Ru(dmpd)2 adsorbed on Ru(10-15) precovered with 5.9 NH per nm², 1.69 nm² cell, dmpd: 2,4-dimethylpentadienyl by r²SCAN+rVV10//rev-vdW-DF2 (remark: the same calculation in rev-vdW-DF2 missed its lab check on clean surfaces; the layer rearranges into a higher form than its reference, and a lower one may exist; an adsorbed state may be short-lived; the search may have missed a lower arrangement of the layer) => weakening of adsorption relative to the clean surface (positive if weaker) 3.14 eV
non-polar orthorhombic (Pbcn) HfO2 with Al on 6.25% of the cation sites and Ta on 6.25% of the cation sites, clamped to the polar phase's (001) plane at -2% biaxial strain, in its own lowest orientation, one quasi-random Hf28Al2Ta2O64 cell by r²SCAN+rVV10 => effective coordination number (ECN) of O 2.9, average bond length l<sub>av</sub> of O 2.059 angstrom